Calculated properties

* LiTl$_4$Cl$_5$ in P4/m: DFT-r2SCAN cell volume per atom 27 Å³ per atom